TiBr2 + Cl⁻ channel of DEA to gaseous TiClBr2; PBE0-D3(BJ)//ωB97X-D3(BJ) (remark: not checked against measurements); thermochemical threshold energy at 0 K: 0.89 eV